Simulation summary

When the orthorhombic TaWMoP3(010) surface (#38) (9.7 Å thin film) is calculated with r2SCAN (remark: doubtful: it includes the strain energy of another functional's geometry), the E_surf is 2.6 J m⁻². When N substituting for O in alpha-Al2O3 (R-3c) (1 in 24) is calculated with PBE, the substitutional energy is 5.5 eV. We ran PET-OMat-S+D3(BJ) (machine-learned potential) on trigonal ordered In0.5Ga0.5S0.25Se0.75 (#156) and found that its formation energy is -0.5 eV/atom. We ran PBE on an ultrathin sheet of ordered Hf0.5Zr0.5SnN2Cl2 and found that its formation energy is -1.0 eV/atom. When Si4Ge3C (Pm) is calculated with GFN1-xTB (tight binding), the volume per atom is 20 Å³/atom. We ran PBE+D3 on the tetragonal ordered Ge0.5Si0.5O2(110) surface (#109) (6.5 Å thin film) and found that its valence band maximum below the vacuum level is 8.5 eV. We ran GFN1-xTB (tight binding) on InGaN2 (P3m1) and found that its volume per atom is 15 Å³/atom. We ran HSE06 on monoclinic ordered Hf0.5Ti0.5Cl4 (#3) and found that its theoretical largest gap near EF is 3.661 eV and its theoretical gap between the highest occupied and lowest unoccupied levels is 3.661 eV.